We ran r2SCAN+rVV10 on NpRb3Te8Y3 [R-3m, #166] and found that its occupation n_5s per Te atom is 1.7, its centre of gravity of the occupied Te 5s states with respect to the top of the valence band is -9.97 eV, its occupation n_5p per Te atom is 4.7 and its centre of gravity of the occupied Te 5p states with respect to the top of the valence band is -1.57 eV.